{"formula": "HfPt₂Cu", "case": "thin (100)-oriented layer, about 8 Å thick ({110} on the underlying tetragonal axes)", "xc": "optB88-vdW", "calculated band gap E_g [eV]": 0.00}
{"formula": "(101̄0)-oriented Mg₂Y₃In surface", "sg": "P3̄m1", "case": "9.1 Å film", "xc": "SOGGA", "calculated band gap E_g [eV]": 0.00}
{"formula": "(112̄0)-oriented Ti₄AlGeN₂ surface", "sg": "P6̄m2", "case": "4.5 Å film", "xc": "HISS", "calculated band gap E_g [eV]": 0.00}
{"formula": "Lu2O2Se", "sg": "P-3m1", "case": "(11-20) surface, 7.4 Å film", "xc": "HSE12", "calculated band gap E_g [eV]": 3.16}
{"formula": "MgAg₂SiS₄", "sg": "Fmm2", "xc": "DFT (LDA)", "calculated band gap E_g [eV]": 1.45}
{"formula": "Co₂CuAl₃", "sg": "P4/mmm", "xc": "PBEsol+DMFT", "calculated band gap E_g [eV]": 0.00}
{"formula": "CaMg₅Sn₆", "case": "thin (010)-oriented layer, about 14 Å thick ({110} on the underlying tetragonal axes), with Zn for the outermost Mg", "xc": "WC", "calculated band gap E_g [eV]": 0.00}
{"formula": "(112̄0)-oriented SrMgZn surface", "sg": "P6̄m2", "case": "4.8 Å film", "xc": "hybrid DFT (HSE06)", "calculated band gap E_g [eV]": 0.00}